First-principles data

FeCoNi2Pt4 [I4/mmm] by MACE-MPA-0 (machine-learned potential) → volume 13.6 Å³/atom
KCd2Zn2As3 [R-3m], (11-20) facet, 10.5 Å thin film by HSE12 (remark: doubtful: it includes the strain energy of another functional's geometry) → surface energy 0.46 J/m2
Mn4Fe8CoNi [C2] by r2SCAN → density of states within about 0.4 eV of the Fermi level 0.699 states/eV per atom, spin polarisation near the Fermi level -57.08 %, largest spin moment on one atom 3.632 μB, energy of mixing from Mn2Fe4Co and Mn2Fe4Ni in the Imm2 structure 3.608 meV/atom
Heusler NbCo2Al [Fm-3m], (110) surface, 4.2 Å film by SOGGA → net magnetic moment 0.00 μB/atom
Ca2PdZn4Si3 [P-4m2], Ni substituting for Zn (site 3 of 3), 1 in 12 by r2SCAN → lattice constant a 4.097 Å, lattice constant c 10.51 Å, mean distance from the doped site to its 5 nearest neighbours 2.383 Å, change in volume per atom -0.509 %
CoPtIr2Ge2Si6 [Pm] by SOGGA → computed band gap 0.00 eV
La5AlSe8 [I-4], neutral Se vacancy (VSe) (site 2 of 2), 28-atom supercell by HSE06 → computed widest gap near the Fermi level 0.559 eV, computed gap between filled and empty levels 0.152 eV
ScTaS4 [P2/m], P-for-S substitution (PS) (next to 2 Sc and 1 Ta), substitution level 1/16 by r²SCAN+D3(BJ) → lattice constant a 5.666 Å, lattice constant b 3.536 Å, lattice constant c 6.224 Å, mean distance from the doped site to its 3 nearest neighbours 2.534 Å, change in volume per atom -1.319 %
Ni6CuIn5 [P-6m2], Cd-for-In substitution (CdIn) (site 2 of 4), substitution level 1/15 by r²SCAN+rVV10 → substitution energy 0.52 eV
CaPtAs [P-6m2], (11-20) surface, 4.2 Å film by r²SCAN+SOC → density of states within about 0.2 eV of the Fermi level 0.477 states/eV per atom
Ca3AuSn3Ge2 [P-62m] by r2SCAN → lattice constant a 7.584 Å, lattice constant c 4.458 Å, density 6.122 g/cm³, mean distance to the nearest neighbour 2.949 Å, shortest distance between two atoms 2.877 Å
Pb4GeSe5 [I4], (110) facet, 13.4 Å thin film by r2SCAN → electron affinity 3.29 eV
Ti4ZnN2 [Cmcm] by HISS → density of states within about 0.4 eV of the Fermi level 0.304 states/eV per atom
AuZn2Ga, (110) film, about 7 Å thick by LDA → density of states within about 0.2 eV of the Fermi level 0.267 states/eV per atom
BaCd [Pm-3m], (110) facet, 11.7 Å thin film by PET-MAD-S 1.6 (machine-learned potential) → surface energy 0.43 J/m2
Ti6Pt7Al16 [Fm-3m], Ga-for-Al substitution (GaAl) (13-fold site), substitution level 1/16 by r²SCAN+SOC → substitution energy 0.64 eV
Fe8Al2Si [C2/m], (001) facet, 15.8 Å thin film by HSE06 (remark: doubtful) → work function 4.04 eV
EuGa4 [I4/mmm], neutral Ga-on-Eu antisite, 25-atom cell by PBEsol → spin polarisation near the Fermi level 68.68 %, net spin moment of the cell 27.37 μB, largest spin moment on one atom 6.801 μB
Zr3TiVAg [I4/mmm] by WC (remark: doubtful) → net magnetic moment 0.06 μB/atom
Hf2PtGa2 [C2/m], (100) facet, 9.0 Å thin film by WC → work function 4.26 eV
In2MnTeO8 [Cmmm], Tl-for-In substitution (TlIn), 25% Tl doping by r²SCAN+rVV10 → net spin moment of the cell 6 μB, largest spin moment on one atom 2.646 μB
SrPdTe [P63/mmc], I substituting for Te, 1 in 18 by PET-OMAD-S (machine-learned potential) → substitution energy 0.56 eV
RuTlF6 [R-3m], (11-20) facet, 7.7 Å thin film by PBEsol → net magnetic moment 0.38 μB/atom
perovskite SrHfS3 [Pnma], (100) facet, 14.1 Å thin film by rVV10 → ionization energy 6.19 eV